Simulation summary

Na2AgCuO4 [P-1], N substituting for O (site 2 of 2), 1 in 12; revPBE+D3; M_tot per cell 1 μB; maximum site-projected spin moment 0.862 μB
fluorite-type cobalt disilicide, Si-site Al, 1 out of 16; DFT-PBE (remark: doubtful: it includes the strain energy of another functional's geometry); substitutional energy 0.2 eV
Bi3SbSeTe5 [P1], Sn substituting for Bi (next to 1 Se and 5 Te), 1 in 9; DFT (LDA); calculated occupied-unoccupied gap 0.000 eV
GeMo2Si3 [No. 38]; DFT-PBEsol; lattice parameter a 4.552 Å; cell parameter along the b axis 4.555 Å; unit-cell edge length c 7.914 Å
C3Nb2Ta(001) surface [No. 71], thickness t = 9.5 Å; SevenNet-0 (machine-learned potential); surface energy σ 2.8 J/m^2
HfO8TiZr2 [No. 6], neutral Zr vacancy (site 2 of 2), 24-atom host supercell, chemical potentials taken from the elemental phases; SevenNet-l3i5 (machine-learned potential); energy of formation 15.1 eV
PbSnTe2 [R-3m], (11-20) surface, 4.6 Å film; SevenNet-l3i5 (machine-learned potential); surface energy σ 0.2 J/m^2
Cd4S3Se [No. 156]; DFT-PBE; calculated widest DOS gap near the Fermi level EF 1.053 eV; calculated occupied-unoccupied gap 1.053 eV